| compound | symmetry | system | functional | remark | result |
|---|---|---|---|---|---|
| RuO4(a) → RuO3(a) + O(a) on the Ru(0001) surface with a preadsorbed silicon density of 11.8 atoms/nm² | - | lateral cell area: 1.02 nm² | harmonic transition-state theory on RPBE//rev-vdW-DF2 | the layer has a lower arrangement that the search missed; the barrier may be too high, as the path starts above the reactants' lowest state; the saddle has no imaginary mode on a rigid slab; the surface itself rearranges; the layer rearranges into a lower form than its reference; may be too fast, as any rise to the separated fragments isn't counted | log10 of the reactive uptake coefficient per gas-surface collision at T = 300 °C 0.0 |
| S/Cu(111) adsorption system (θ_S = 1/4 ML) | - | - | DFT (PBEsol) | the added element's arrangement is assumed | vacuum work function 5.5 eV |
| Ni | Fm-3m | Ag on Ni's site | DFT (PBEsol) | - | site-projected magnetic moment at the solute, μ_solute 0.0 μB; total magnetization change on defect formation -1.1 μB |
| HfO4Zr | Pc | Cu in an interstitial position, chemically ordered alloy, most stable configuration on the diffusion path | DFT (r2SCAN) | a rival form or path lies close; not checked against measurements | minimum eigenvalue of the elastic dipole tensor P(q = +1), electron chemical potential at the VBM (positive for a defect that expands the host) 9.5 eV; P2 (principal elastic dipole components ordered P1 ≤ P2 ≤ P3, positive = expansive), q = +1, EF = E_VBM 10.4 eV; largest eigenvalue of the defect force-dipole tensor at charge +1, with the Fermi level at the valence band edge (positive when the defect expands the lattice) 15.5 eV |